Simulation summary

| Compound | Symmetry | Case | Theory | Ionization potential [eV] |
|---|---|---|---|---|
| calcium titanium oxide(10$\bar{1}$1) surface | R$\bar{3}$, #148 | film thickness 17.4 Å | r2SCAN+rVV10 | 5.2 |